(010) Ba2ThAg2Se5 surface (space group C2/m), 8.7 Å thick film | DFT (r2SCAN) | surface formation energy: 0.6 J m-2
Zr2Ti2NbN5 (space group R-3m), W_{Nb}, substituted fraction x = 1/4 | DFT-PBEsol | electronic density of states near the Fermi level (within about 0.4 eV): 0.403 states/eV per atom
Li2BaCaP2 (space group C2/m) | DFT (r2SCAN) | average volume per atom: 22 Å3/atom
MgCd2SeTe2 (space group Imm2) | LMBJ | calculated width of the largest electronic gap close to EF: 2.006 eV | calculated electronic gap between occupied and empty levels: 2.006 eV
LiFeMoO4Cl (space group P21/m), Ga_{Fe}, substituted fraction x = 1/4 | DFT (r2SCAN) | lattice parameter along the a axis: 5.049 Å | lattice parameter b: 6.832 Å | unit-cell parameter c: 6.919 Å | avg. dopant–NN distance (4 neighbors): 1.943 Å | atomic volume change ΔΩ/Ω0: -1.788 %
Ag2Cu2Al (space group P3m1) | DFT-PBEsol | electronic density of states near the Fermi level (within about 0.4 eV): 0.293 states/eV per atom | Hill-averaged shear modulus GH: 47.37 GPa | VRH-averaged elastic modulus E: 126.4 GPa | elastic tensor component C11: 188.5 GPa | elastic tensor component C12: 105.2 GPa | elastic tensor component C13: 85.37 GPa
cubic Mn7CdO12, neutral V_{Mn} (6-fold site), periodic cell with 40 atoms | PBEsol+U | electronic density of states near the Fermi level (within about 0.4 eV): 0.161 states/eV per atom | spin polarization around the Fermi energy: 99.85 % | M_tot per cell: 47 Bohr magnetons | largest atomic spin magnetic moment: 3.921 Bohr magnetons
WMoS3Se (space group P2/m), atomically thin sheet, 1 ML | HSE06+D3 | calculated lowest direct bandgap: 2.203 eV | hole effective mass (harmonic mean over directions): 0.441 m_0
(11-20) TaW2MoN4 surface (space group P-6m2), 4.3 Å thick film | hybrid DFT (HSE06) (remark: doubtful: it includes the strain energy of another functional's geometry) | surface formation energy: 2.8 J m-2
(100) MgAg2GeTe4 surface (space group I-42m), 9.5 Å thick film | DFT-PBEsol | surface formation energy: 0.5 J m-2
LaTl5S4 (space group P-1), neutral V_{S} (next to 2 La and 4 Tl), 30-atom cell, μi = μi(pure element) | hybrid DFT (HSE06) (remark: doubtful: it includes the strain energy of another functional's geometry) | E_form: 3.1 eV
Cs2CuBrCl6 (space group I4/mmm), Se_{Br}, substituted fraction x = 1/4 | DFT (r2SCAN) | avg. dopant–NN distance (2 neighbors): 2.369 Å | atomic volume change ΔΩ/Ω0: -3.477 %